{"compound": "Ti3SnS8", "space_group": "P-4m2", "system": "at 10 GPa", "method": "PBE", "lattice constant a [Å]": 4.149, "lattice constant c [Å]": 12.21, "density [g/cm³]": 4.099, "mean distance to the nearest neighbour [Å]": 2.392, "shortest distance from S to its first shell of neighbours [Å]": 2.340, "longest distance from S to its first shell of neighbours [Å]": 2.492}